First-principles data

With r2SCAN+rVV10, we obtain for Rh(111)/AlN(11−20) (wurtzite structure) (remark: this method failed its lab check) a work of separation (WoS) of 2.48 J/m^2, a work of adhesion (limited to the metal's work of cohesion) of 2.48 J/m^2 and a contact angle θ of 94 deg.

Calculations on WSTe on PtSe2 with HSE06 with r2SCAN's spin-orbit shift yield a calculated band gap of the bottom layer of 1.741 eV and a calculated band gap of the top layer of 1.649 eV.